DFT results

S diffusion along the Σ13 (431)[-111] symmetric tilt grain boundary in fcc Cu by r2SCAN (remark: this method missed its lab check; may depend on the cell's width) => S interstitial/interstitialcy migration energy, [-111] direction 0.98 eV, S interstitial/interstitialcy migration energy, [2-57] direction 1.08 eV